According to TASK, ScAl3N4 [Amm2, orthorhombic] (Amm2 atomic arrangement) has an onset of strong absorption (10 per μm) of 5.201 eV, a reflectance at 589 nm of 12.99 %, a refractive index at 589 nm of 2.127, an extinction coefficient at 589 nm of 0.000, a refractive index at 193 nm of 2.431 and an extinction coefficient at 193 nm of 0.952.